First-principles data

Within r2SCAN, the (10-11) surface plane of trigonal LaHfSbO6 (#149) is found to have an E_surf of 1.06 J m⁻².
Within r²SCAN+rVV10, the (11-20) surface plane of hexagonal LuInO3 (#185) is found to have an E_surf of 1.23 J m⁻².
Within r2SCAN, the (011) surface of Sc3Cu4Si4 (Immm) is found to have an E_surf of 1.76 J m⁻².
The (100) surface of NaFe4Sb12 (Im-3) was studied in r2SCAN, where its E_surf equals 0.67 J m⁻².
Within PBEsol, the (10-11) surface plane of chromium gallium carbide MAX phase is found to have an E_surf of 2.23 J m⁻².
The (213) surface plane of tetragonal Li2CdI4 (#121) was studied in r²SCAN+rVV10, where its E_surf equals 0.25 J m⁻².
Within r²SCAN+rVV10, the (001) surface plane of tetragonal In2GeSe (#122) is found to have an E_surf of 0.75 J m⁻².
The (011) surface plane of orthorhombic Dy2HfS5 (#62) was studied in r2SCAN, where its E_surf equals 0.70 J m⁻².
The (001) surface of Fe6CoSi (P4/mmm) was studied in r2SCAN, where its E_surf equals 2.26 J m⁻².
Within r2SCAN, the (11-26) surface plane of hexagonal Ta2CrB6 (#191) is found to have an E_surf of 2.20 J m⁻².
The (001) surface plane of wurtzite-derived Mg2SbN3 (#36) was studied in r2SCAN (remark: may be polar), where its E_surf equals 1.68 J m⁻².
Within r2SCAN, the (110) surface plane of orthorhombic Rb2Te2 (#55) is found to have an E_surf of 0.22 J m⁻².
Within r2SCAN, the (110) surface of SrNiIn4 (Cmcm) (no spin) is found to have an E_surf of 0.82 J m⁻².
Within r²SCAN+rVV10, the (100) surface plane of monoclinic CsPt2Bi2 (#12) is found to have an E_surf of 0.38 J m⁻².
Within r²SCAN+rVV10, the (010) surface plane of orthorhombic In3SbTe2 (indium antimony telluride) (#71) is found to have an E_surf of 0.43 J m⁻².
The (0001) surface plane of rhombohedral Ra3CdO4 (#167) was studied in r2SCAN (remark: may be polar), where its E_surf equals 0.54 J m⁻².
The (211) surface of SnGe3 (P-4m2) was studied in r2SCAN, where its E_surf equals 0.92 J m⁻².
The (101) surface plane of orthorhombic BaCu2As4 (#70) was studied in r2SCAN, where its E_surf equals 0.47 J m⁻².
The (112) surface plane of tetragonal NbAs (niobium monoarsenide) (#109) was studied in r2SCAN, where its E_surf equals 1.92 J m⁻².
Within r2SCAN, the (210) surface plane of tetragonal Zr5Al3 (#140) is found to have an E_surf of 1.88 J m⁻².
Within r²SCAN+rVV10, the (112) surface of In5Bi3 (I4/mcm) is found to have an E_surf of 0.52 J m⁻².
The (041) surface of Nd2Co2In (Cmmm) was studied in r2SCAN, where its E_surf equals 1.05 J m⁻².
Within r2SCAN, the (20-1) surface plane of monoclinic Cd2Ge2As3P (#5) is found to have an E_surf of 0.69 J m⁻².
Within r2SCAN, the (103) surface plane of tetragonal SrNi2Ge2 (#139) (non-spin-polarized) is found to have an E_surf of 0.90 J m⁻².